r2SCAN with the gap of HSE06, with independent particles gives Li2CN2 [I4/mmm, no. 139] a max. principal optical refractive index extrapolated to zero photon energy of 2.02 and a WDD single-effective-oscillator energy Eo of 8.6 eV.